Computed values

tantalum cobalt silicide (TaCoSi) [F-43m]
functional: PBEsol
minimum optical phonon frequency ω_min at the Γ point (imaginary modes negative): 271.7 cm-1
direction-averaged lattice contribution to the thermal conductivity at 300 K: 34.54 W/(m·K)
orientation-averaged phonon thermal conductivity at 300 K for isotopically pure material: 34.66 W/(m·K)

Sr2CaSbBr2Cl [P4/mmm]
functional: PBEsol
volume per atom: 34 Å³/atom

InGaAlN3 [Cmc21]
functional: vdW-DF3-opt2
theoretical direct band gap: 1.355 eV

CdCN2 [R-3m], +0.75% uniaxial strain along [1-100]
functional: r2SCAN
energy relative to the unstrained structure: 0.142 meV per atom
uniaxial tensile stress (negative in compression): 0.593 GPa

tantalum niobium nitride (TaNb2N) [C2/m]
functional: LDA
electronic DOS in a window of about ±0.2 eV centered on the Fermi energy: 0.585 states/eV per atom
mean Fermi velocity ⟨v_F⟩: 3.793 10⁵ m/s

wurtzite aluminum nitride [P63mc]
functional: LDA
mean electronic dielectric constant ε_∞: 4.463
isotropically averaged refractive index n(λ → ∞): 2.113
extraordinary minus ordinary refractive index: 0.051
measured: electronic permittivity = 4.6, refractive index = 2.2 (wurtzite, 300 K)

inverse Heusler Mn2NiGa [F-43m]
functional: PBEsol+DMFT
highest long-lived on-site d-electron moment in the paramagnetic (PM) phase: 3.527 μ_B
largest instantaneous d-shell magnetic moment: 3.690 μ_B

francium potassium fluoride (FrK2F3) [P-3m1], under uniaxial strain of +2.4% in the [0001] direction, other dimensions fixed
functional: PET-MAD-S 1.6 (machine-learned potential)
remark: without LO-TO splitting
maximum zone-center phonon frequency (no LO-TO splitting): 246 cm-1